Simulation summary

When lone ruthenium atom on a free-standing one-layer 1H-MoSe2 membrane with one missing Se atom in the top face (where it lands from above, in a periodic sheet of 80 atoms) is calculated with HSE06+rVV10 on r²SCAN+rVV10 geometries, the HOMO level, with the atom-side vacuum level as zero is -5.46 eV and the bottom empty electronic level, measured from the vacuum level on the side where the atom sits is -3.86 eV.